Computed values

InTaO3 [C2/m, no. 12] / r²SCAN / electron effective mass 0.60 mₑ
IrPtNi3Al5 [P4mm, no. 99], (110) face, 4.1 Å film / HSE06 (remark: doubtful: it includes the strain energy of another functional's geometry) / surface energy per unit area 1.82 J/m²
CoAlSi [F-43m], neutral Co-on-Al antisite, 24-atom cell / LDA / near-Fermi-level density of states (DOS, window half-width ≈ 0.4 eV) 0.607 states/eV per atom
IrPt2Zn [Cmmm, no. 65] / OFR2 / near-Fermi-level density of states (DOS, window half-width ≈ 0.4 eV) 0.720 states/eV per atom